| Compound | Space group | Theory | Remark | ΔE_mix vs. I-42d MgZrNi2Bi2 and I-42d MgTiNi2Bi2 [meV atom⁻¹] |
|---|---|---|---|---|
| Mg2ZrTiNi4Bi4 | I-4 | r²SCAN0 | doubtful: it includes the strain energy of another functional's geometry | 3.753 |